formula & case & theory & remark & common logarithm of the rate constant in s⁻¹ for going from an intermediate over the barrier at 300 °C & common logarithm of the rate constant in s⁻¹ for going from an intermediate over the barrier at 400 °C \\
\hline
OH-covered a-InGaZnO$_{4}$ with 6.9 OH nm⁻² & reaction O-Si(SiCl3)Cl2* + H2O → O-Si(SiCl3)Cl(OH)* + HCl (co-reactant's ligand exchange; following O-H* + Si2Cl6 → O-Si(SiCl3)Cl2* + HCl; the grafted Si is bonded to one O of the surface; SiCl3 = trichlorosilyl), surface cell area 1.16 nm² & transition-state theory on ωB97M-V//r2SCAN+rVV10 & r2SCAN+rVV10 missed its lab check on barriers; one patch of a glass that a learned potential made & 5.9 & 7.0 \\